Calculated properties

formula; space group; case; method; calculated Eg^dir [eV]; orientationally averaged effective hole mass (harmonic average) [m0]
C32H30O8S2; P-1, triclinic; at 0.5 GPa; HSE06+D3(BJ); 1.209; 5.590